Q: What does PBE+D3(BJ) give for rhombohedral GaAl3O6 (space group R32) (remark: doubtful: it includes the strain energy of another functional's geometry)?
A: The energy relative to the R3 ordering is 8.745 meV per atom.